Simulation summary

ωB97M-V//PBE0-D3(BJ) in PySCF run on the gas-phase reaction MnBr3 → MnBr2 + Br finished: bond dissociation enthalpy at 298 K = 88.6 kJ/mol
r2SCAN-D4//PBE0-D3(BJ) run on gas-phase reaction YCp2(OMe) → YCp2 + OMe (remark: not checked against measurements) finished: bond dissociation enthalpy at 298 K = 457.1 kJ/mol